| compound | space group | system | method | E_vac − E_VBM [eV] |
|---|---|---|---|---|
| In₄P₃As(11-20) surface | R3m | 8.4 Å slab | GGA-PBEsol | 5.2 |